Simulation summary

Crystal; System; Theory; Remark; ΔE_mix vs. isostructural 2D Hf₂ZrSe₆ and 2D Hf₂ZrS₆ [meV per atom]
Hf2ZrSeS5; sheet; SevenNet-l3i5 (machine-learned potential); doubtful: the cell and its end members may not have kept one structure; 0.678